With r²SCAN, we obtain for hexagonal ordered Hf₀.₅Zr₀.₅N in P6₃/mmc a theoretical density of 10.41 g/cm3, a signed distance to the hull of all other phases (positive above) of -34 meV/atom, an atomisation energy per atom of 7.40 eV/atom and a density of states at the Fermi energy of 0.06 per eV per atom.
Calculations on the hexagonal BaAgZn(101̄1) surface in P6̄m2 with r²SCAN yield a γ_surf of 0.52 J/m2.